DFT results

bismuth rhenium oxide (BiRe2O6) [C2/c, no. 15], structure optimized with r2SCAN, axes chosen so that a > c > b
functional: PBEsol
resistivity times electron mean free path (same λ for all states, from the directional mean of the conductivity): 29.6 ×10⁻¹⁶ Ω m²

Cu substituting for Sc at the Σ5 (210)[001] symmetric tilt grain boundary in L12 Al3Sc, 0.89 solute atoms per nm²
functional: r2SCAN
closest Cu-Al approach: 2.50 angstrom
closest Cu-Sc approach: 2.76 angstrom
dilation normal to the GB plane relative to the clean GB: -0.02 angstrom

H-covered GaN(0001) surface, reaction H* + H* → H2(g) (recombinative desorption) at two neighbouring top atoms (Sc-H and Ga-H), three out of four top-layer atoms carry H, 1.05 nm² simulation cell
functional: RPBE//r²SCAN+rVV10
remark: not checked against measurements
ΔE to the non-interacting products (reaction energy): 0.56 eV
reaction energy to the adsorbed products, before desorption: 0.49 eV
desorption energy of the gaseous product: 0.08 eV

Cu (copper) [Fm-3m, no. 225], Mg on Cu's site at the coherent twin boundary on (111)
functional: r2SCAN
remark: this method missed its lab check
Δγ per 1% of sites (dilute random solution estimate): -1.1 mJ/m²

gas-phase dissociative ionization e⁻ + WOF4(OMe2) → WOF3(OMe2) + F⁺ + 2 e⁻
functional: r²SCAN-D4//ωB97X-D3(BJ)
remark: not checked against measurements
0 K thermochemical threshold energy: 22.97 eV

amorphous SiO2 with 4.1 OH per nm², etch step (*O)2SiF(OH) + HF(g) + HF(g) → (*O)SiF2(OH) + *OH + HF(g) (HF breaking the Si-O back bond, with a second HF as the proton's relay), at a site where one Si atom starts bonded to F at 1.59, O at 1.59, O at 1.61, O at 1.63 Å, 1.45 nm² cell
functional: ωB97M-V//r²SCAN+rVV10 with a CCSD(T) cluster correction
remark: not checked against measurements; one patch of a glass that a learned potential made; one site of one small amorphous model; the reference surface relaxed to a lower form; the surface is metastable, as it has a lower form
combined adsorption energy of the two reactant molecules before reaction (negative = exothermic): -1.06 eV
net reaction energy including product desorption, relative to the separated reactants: -0.27 eV
ΔE from separated reactants to adsorbed products, prior to desorption: -0.91 eV

surface formed by adsorbing HF on bare GaN(10-10) at an areal density of 1.0 nm⁻², in-plane supercell area: 0.99 nm2
functional: r²SCAN+rVV10
shift of the vacuum level from the unmodified surface, relative to the potential deep in the slab: 0.45 eV

amorphous InGaZnO4 (cooled at 270 K/ps), nearest metal to an H on metal at an O vacancy holding one H (charge -1; with two electrons trapped on metals)
functional: LAK ΔSCF on r²SCAN geometries
remark: not checked against measurements; a learned potential made the glass; without the cell's charged background, about 0.2 eV higher per unit of positive charge; most sites may ionize in a larger cell; some sites aren't minima in HSE06; some sites include a lasting rearrangement of the glass; most sites are probably less stable than at charge +1
mean Ga 2p core-level binding-energy shift over 13 Ga sites (relative to the Ga mean in the defect-free film): -0.15 eV
lowest Ga 2p binding energy shift among 13 Ga sites with respect to the Ga average in the defect-free film: -0.83 eV
Ga 2p BE shift vs. the defect-free film's Ga mean (highest of 13 sites occupied by Ga): 0.09 eV
Ga 2p core-level shift (CLS) from the mean Ga 2p binding energy of the defect-free film, averaged over the 9 sites with 3 O and 1 H nearest neighbours: -0.21 eV
Ga 2p core-level shift (CLS) from the mean Ga 2p binding energy of the defect-free film, averaged over the 3 sites with 4 O and 1 H nearest neighbours: -0.04 eV

HfO2/SiO2/(001) Si heterostructure, O atom (bonded to 2 Si at 1.64 to 1.66 Å with an angle of 140°; 5.8 Å from the defect's centre; 1.0 Å into the amorphous SiO2 from the Si/SiO2 interface at the channel's upper face) at interstitial H (charge +1; 0.9 Å into the Si from the Si/SiO2 interface at the channel's upper face) in a stack
functional: r²SCAN ΔSCF on HSE06 geometries
remark: atoms' shifts narrowly missed their lab check; one small model of the interface
XPS binding-energy shift of O 1s from the same atom's defect-free value: 0.22 eV

P42/nmc-phase HfO2 whose cation sites are 3.12% Be and whose O sites are 1.56% vacant, the vacancies compensating the dopant, in-plane cell vectors of the polar phase's (001) plane scaled by 0% biaxial strain, own orientation of lowest energy, one special quasi-random Hf31BeO63 cell
functional: r²SCAN+rVV10
remark: the tetragonal cell is distorted, and is tetragonal only on average
Born effective charge Z* of Be (average): 2.03 e
Born effective charge Z* of Hf (average): 5.18 e
Born effective charge Z* of O (average): -2.58 e

non-crystalline Ga-Zn oxide of metal composition Ga:Zn = 2:1, O vacancy (charge +1; the missing O was bonded to 2 Ga and 1 Zn; nearest metals Ga at 1.5 Å, Zn at 2.3 Å, Ga at 2.4 Å, Ga at 3.0 Å and Ga at 3.1 Å)
functional: r2SCAN
remark: not checked against measurements; a learned potential made the glass; this form is never the stable one in HSE06
rms width of the whole ESR spectrum from In, Ga and H hyperfine coupling: 125.3 mT
standard deviation of the complete electron paramagnetic resonance line shape from hyperfine coupling to all indium, gallium and hydrogen nuclei but the single largest contributor: 3.7 mT
spin participation number divided by the number of atoms in the cell (N ≈ 170): 0.030

rhombohedral germanium monotelluride, Ti-for-Ge substitution (Ti_Ge)
functional: r²SCAN+rVV10 with HSE06 band edges
remark: this method missed its lab check
lower limit of the stable charge states: 0.00 e

Pca2₁ HfO2 with an uncompensated oxygen-vacancy concentration of 3.12% of the O sublattice, monodomain (111) film under 0% biaxial epitaxial strain, Hf32O62 cell, long axis along 1, polarization (relative to fluorite) along 3
functional: LDA
remark: not checked against measurements
elastic stiffness coefficient c11 (Voigt notation): 421 GPa
elastic stiffness coefficient c22 (Voigt notation): 401 GPa
elastic stiffness coefficient c33 (Voigt notation): 365 GPa
elastic stiffness coefficient c23 (Voigt notation): 132 GPa
elastic stiffness coefficient c13 (Voigt notation): 131 GPa
elastic stiffness coefficient c12 (Voigt notation): 170 GPa

gas-phase dissociation SiH3Me → SiH3 + CH3
functional: r²SCAN-D4//ωB97X-D3(BJ)
remark: not checked against measurements
bond dissociation energy D_0: 3.45 eV

H at an interstitial site in amorphous Ga-Zn oxide (Ga:Zn = 1:1 at. ratio)
functional: HISS
remark: a learned potential made the glass; not checked against measurements; in r2SCAN it would probably ionise first at some sites; a larger cell would probably lower r2SCAN's barrier at some sites
site-to-site spread (SD) of the lowest single-jump barrier, metal-site H to OH, q = -1: 0.45 eV

gas-phase reaction GaCp3 → GaCp2 + Cp
functional: ωB97M(2)//PBE0-D3(BJ)
remark: not checked against measurements; a species has a lower, rearranged form
bond-breaking enthalpy at 298 K: 260.2 kJ mol⁻¹